DFT results

[transition-state theory on r²SCAN+rVV10 with PBEsol's prefactor] a single In adatom at a close-packed step of Rh(100) (remark: this method missed its lab check on barriers; the program warned about an electronic state; the slab's magnetism may be an artefact): k_edge per path for hopping along the step foot (T = 25 °C) = 310000 s⁻¹, k_edge per path for hopping along the step foot (T = 100 °C) = 7.7e+06 s⁻¹, k_edge per path for hopping along the step foot (T = 250 °C) = 3e+08 s⁻¹, k_edge per path for hopping along the step foot (T = 400 °C) = 2.2e+09 s⁻¹
[PBEsol on HSE06 geometries] tetragonal SrTiO3 in I4/mcm, Co on Ti's site, charge 0, spin 1/2, about C1 symmetry, nucleus: Sr with 12 O at 2.68 to 2.83 Å, 3.33 Å from the atom with the most spin (remark: some of the distortion may be the host's own): C_Q(⁸⁷Sr) = -4.19 MHz, atomic spin population (Voronoi partitioning) = 0.002 electrons
[r²SCAN ΔSCF] amorphous In-Ga-Zn oxide (In:Ga:Zn = 10:1:1), Ga atom (neighbours O at 1.85, 1.85, 2.03 and 2.13 Å; H at 1.64 Å; nearest metal In at 3.03 Å; 1.64 Å from the defect) at an O vacancy holding one H (charge +1; as H on metal; the missing O was bonded to 3 In and 1 Ga; nearest metals Ga at 1.8 Å, In at 2.2 Å, In at 2.5 Å, In at 2.8 Å and In at 3.6 Å) (remark: not checked against measurements; a learned potential made the glass; the structure isn't a minimum in HSE06; without the cell's charged background, about 0.2 eV higher per unit of positive charge): Ga 2p core-level shift (CLS) from the mean Ga binding energy in the pristine film = 0.10 eV
[r2SCAN meta-GGA] 4H-SiC in P63mc, Sc on Si's site next to a vacancy of C, on the hexagonal site of C and the quasi-cubic site of Si, net spin 1 μB at charge 0 and 0 μB at charge -1 (remark: the spin is unsure; such values missed their lab check): lattice relaxation energy in charge state 0, starting from the relaxed structure of charge state -1 = 0.41 eV, S (q = 0, from the q = -1 geometry) = 7.9, ħω_eff, charge state q = 0, along the 0/-1 configuration coordinate = 44 meV, lattice relaxation energy in charge state -1, starting from the relaxed structure of charge state 0 = 0.38 eV, S (q = -1, from the q = 0 geometry) = 7.3, ħω_eff, charge state q = -1, along the 0/-1 configuration coordinate = 45 meV
[HSE06 on r²SCAN geometries] amorphous In-Ga oxide (In:Ga = 1:2), O atom (bonded to 3 Ga; 3.03 Å from the defect) at an O vacancy with one H 2.3 Å away (charge -1; as H on metal; the missing O was bonded to 1 In and 3 Ga; the metals nearest to the vacant site are Ga at 1.6 Å, Ga at 1.7 Å, Ga at 2.3 Å, In at 2.7 Å and Ga at 3.3 Å) (remark: such values missed their lab check; a learned potential made the glass; metals trap two of the electrons, and in HSE06 such forms are almost never as stable as charge +1): ¹⁷O C_Q = 5.40 MHz
[r²SCAN+rVV10] Mo(110)/wz-Al0.67Sc0.33N(0001)/Mo(110) heterostructure under short-circuit conditions, 8 cation planes thick, ordered alloy with zigzag chains of the rarer cation, bcc Mo strained to fit the film, abrupt single-domain model, with Pt in place of the metal of the electrode's first plane at its top interface, polarized away from the top interface (remark: not checked against measurements; an electrode reconstructed): ΔSBH_n (top interface, relative to unmodified) = 0.83 eV
[r²SCAN+rVV10] CaTiO3 (perovskite, 8 f.u. cell, 6 Pb in place of Ca), a single unstressed quasirandom supercell of Pmm2 symmetry, pseudocubic cell edges a ≤ b ≤ c (remark: not checked against measurements; functionals give different forms of the perovskite cell; includes local shifts around the defects): mean Ti polar displacement ⟨u_a⟩ = 0.000 angstrom, average polar displacement of Ti along b = 0.000 angstrom, site-averaged Ti polar displacement δ_c = 0.388 angstrom
[HSE06-D3(BJ)//r²SCAN+rVV10] β-Si3N4(0001) with 6.0 F and 6.0 NH per nm², etch step (*N)SiF3 + COF2(g) → *N(COF) + SiF4(g) (COF2 breaking the last Si-N back bond; once the site has reacted with 2 HF), 1.50 nm² cell (remark: one edge is a state of the slab's back): calculated electronic band gap of the thin slab prior to the step, with surface states included = 4.99 eV, energy of the highest occupied state of the initial slab, referenced to vacuum = -7.04 eV, slab conduction band minimum (CBM) including surface states, relative to vacuum, before reaction = -2.06 eV, calculated thin-slab band gap including surface states at the transition state = 4.99 eV, calculated thin-slab band gap including surface states after the reaction step and removal of any gaseous product = 5.00 eV, vacuum-referenced energy of the slab's highest occupied state after reaction and desorption of any volatile product = -7.17 eV
[r2SCAN meta-GGA] (Mg, Ti)-codoped w-AlN with Mg on 16.7% and Ti on 16.7% of cation sites, (0001) film, ε_xx = ε_yy = +1%, single SQS cell (Al32Mg8Ti8N48), lowest unconstrained switching pathway found, 48 f.u. switched (remark: not checked against measurements): barrier height for polarization switching = 62.4 meV per formula unit
[harmonic transition-state theory on rev-vdW-DF2] surface step CH3OH* → CH3* + OH* on Mo (110) precovered by 2.3 (Cp) per nm², lateral cell area: 1.75 nm² (remark: this method missed its lab check on clean surfaces' barriers): log₁₀ of the forward rate constant k_f (s⁻¹) at 200 °C = 4.6, log₁₀ of the forward rate constant k_f (s⁻¹) at 300 °C = 6.3, log₁₀ of the forward rate constant k_f (s⁻¹) at 400 °C = 7.5, common logarithm of the rate constant of the back reaction in s⁻¹ per site, at 300 °C and unit coverages = -11.1
[r²SCAN+rVV10] Ru(0001), with a quarter layer of O in hcp hollows (2×2), band of the C-C stretch of CH3 bonded to C (2 modes per cell) at the reacting site after the step ZnEt2 → ZnEt* + Et*, 1.0 nm² cell (remark: such values missed their lab check in r2SCAN+rVV10; the product may have lower forms): intensity-weighted band centre (harmonic) = 1010 1/cm
[ωB97M-V/C-PCM//B3LYP-D4] H3PO4-assisted hydrolysis of the B-O bond in BF2-OSi(OH)3 (a borosilicate glass cluster model) in aqueous solution, extra explicit waters: 3, etchant: 1 M, mechanism: associative (remark: this method missed its lab check; the change with temperature is unreliable; a deeper minimum may come first, from which it would be higher): base-10 logarithm of the per-bond Eyring rate in s⁻¹ at 80 °C and an etchant concentration of 1 mol L⁻¹ = 6.8